Simulation summary

According to r²SCAN, GaSrSiH [#156] (biaxially strained by -2.4% in the (10-10) plane) has an energy difference ΔE with respect to the unstrained lattice of 8.815 meV/atom and an average in-plane stress (tensile positive) of -3.208 GPa.
At the HSE level, B7As3Sb4 [#146] (biaxially strained by -2.4% in the (0001) plane) shows an effective mass of electrons of 0.31 m₀.